Computed values

DFT (r2SCAN) predicts that BaCuScSeS2 (space group Cmcm) has a vib. free energy (50 K) of 30 meV/atom, a vib. free energy (100 K) of 26 meV/atom, a vib. free energy (200 K) of 6 meV/atom, a vib. free energy (298 K) of -25 meV/atom, a vib. free energy (600 K) of -162 meV/atom and a vib. free energy (1000 K) of -404 meV/atom. HSE06 + SOC gives hole transport in BaSiN2 (space group Cmce) a thermopower at 900 K for a doping level of 1e+18 cm⁻³ of 745 μV K⁻¹, a thermopower at 900 K for a doping level of 1e+19 cm⁻³ of 547 μV K⁻¹, a thermopower at 900 K for a doping level of 1e+20 cm⁻³ of 352 μV K⁻¹ and a thermopower at 900 K for a doping level of 1e+21 cm⁻³ of 172 μV K⁻¹. DFT (r2SCAN) predicts that Be2TeSe (space group P-4m2) (at 600 K) has a cutoff frequency for 50% of the phonon heat transport in 100 nm grains of 101 1/cm and a cutoff frequency for 90% of the phonon heat transport in 100 nm grains of 158 1/cm. DFT (r2SCAN) predicts that BaSi(BO3)2 (space group R-3) (at 300 kelvin) has a median vg (heat carriers, lowest-κ direction) of 2.3 km s⁻¹ and a median lifetime of heat-carrying phonons along the direction of lowest thermal conductivity of 18 ps.